crystal & space group & system & theory & result \\
\hline
titanium antimonide (TiSb2) & I4/mcm & (112)-oriented surface & r²SCAN+rVV10 & work function Φ 4.51 eV \\
copper cobalt oxide (Cu2CoO4) & Fd-3m & - & r²SCAN+U+rVV10 & magnetization M 0.14 μ_B/atom \\
magnesium gallium sulfide (Mg3Ga2S6) & R-3m & - & r²SCAN & atomic volume 19.9 Å³/atom \\
intermetallic NiRh3Zn4 & P4/mmm & (111)-oriented surface, spin polarization neglected & r²SCAN & work function Φ 4.71 eV \\